{"formula": "GaOCl", "sg": "Pmmn", "xc": "r²SCAN+rVV10", "magnetization M [Bohr magnetons per atom]": 0.00}
{"formula": "GaNi₅Li₂", "sg": "No. 139", "xc": "DFT-PBE", "magnetization M [Bohr magnetons per atom]": 0.07}
{"formula": "Fe₄Ti₃Ge", "sg": "No. 141", "xc": "DFT-PBE", "magnetization M [Bohr magnetons per atom]": 0.00}
{"formula": "Bi₂RbIF₆", "sg": "No. 12", "xc": "r²SCAN+rVV10", "magnetization M [Bohr magnetons per atom]": 0.00}
{"formula": "WMnSr₂O₆", "sg": "No. 15", "xc": "DFT-r2SCAN", "magnetization M [Bohr magnetons per atom]": 0.00}
{"formula": "MnPrGeO₅", "sg": "No. 2", "xc": "r²SCAN+U", "remark": "4f moments left out", "magnetization M [Bohr magnetons per atom]": 0.00}
{"formula": "BeNaP", "sg": "No. 62", "xc": "DFT-r2SCAN", "magnetization M [Bohr magnetons per atom]": 0.00}
{"formula": "CdNaCsO₂", "sg": "No. 62", "xc": "DFT-r2SCAN", "magnetization M [Bohr magnetons per atom]": 0.00}
{"formula": "Ir₂Eu₂AsP", "sg": "No. 26", "xc": "DFT-r2SCAN", "magnetization M [Bohr magnetons per atom]": 2.23}
{"formula": "NbNaN₂", "sg": "No. 141", "xc": "DFT-r2SCAN", "magnetization M [Bohr magnetons per atom]": 0.00}
{"formula": "PbAgTe₂", "sg": "No. 166", "xc": "DFT-PBE", "magnetization M [Bohr magnetons per atom]": 0.00}
{"formula": "AgCsH₂", "sg": "No. 227", "xc": "DFT-r2SCAN", "magnetization M [Bohr magnetons per atom]": 0.00}